DFT results

Ga2B3P5 (Imm2, No. 44), neutral B monovacancy (V_B) (site 2 of 2), 30-atom cell by vdW-DF3-opt2 → calculated occupied-unoccupied gap 0.000 eV
germanium(II) telluride (GeTe) (P4/m, No. 83), Pb on the Ge site (Pb_Ge) (5-fold site), 1 in 16 by optB88-vdW → calculated occupied-unoccupied gap 0.000 eV
Cs6Na3Ir3O2Cl16 (P-1), far pair by optPBE-vdW → calculated occupied-unoccupied gap 0.197 eV
tin germanide (SnGe11) (P31m, No. 157), neutral Ge monovacancy (V_Ge) (site 5 of 5), 36-atom cell by HSE06 → calculated occupied-unoccupied gap 0.000 eV
B20 CoSi (P213), V substituting for Co, 1 in 16 by r²SCAN (remark: doubtful: the moment doesn't fit the electron count, so bands are partly filled on this k-mesh) → calculated occupied-unoccupied gap 0.000 eV
gallium rhodium selenide (Ga8RhSe7) (Pm, No. 6), middle pair by r²SCAN+D3(BJ) → calculated occupied-unoccupied gap 0.000 eV
Ga6Al2P5Sb3 (R3m), neutral P-on-Al antisite (site 2 of 2), 48-atom cell by r²SCAN → calculated occupied-unoccupied gap 0.000 eV
chalcopyrite AISe (I-42d, No. 122), Ga on the In site (Ga_In), 1 in 10 by PBEsol → calculated occupied-unoccupied gap 0.000 eV
TlGeVCl6 (P312, No. 149), neutral O interstitial (O_i), 27-atom cell by r²SCANh → calculated occupied-unoccupied gap 0.960 eV, net spin magnetic moment per cell 4 μ_B, highest spin moment of any atom 1.732 μ_B
scandium bismuth sulfide (ScBiS2) (P1, No. 1), neutral H interstitial (H_i), 32-atom cell by HSE06 (remark: doubtful: the cell isn't fully relaxed) → calculated occupied-unoccupied gap 0.000 eV
Na-Au-Sn compound Na2AuSn3 (P63/mmc, No. 194), In on the Na site (In_Na) (6-fold site), 1 in 8 by HSE06 → calculated occupied-unoccupied gap 0.000 eV
YSO (Cmce), neutral Cu interstitial, 36-atom cell by HSE06 → calculated occupied-unoccupied gap 0.000 eV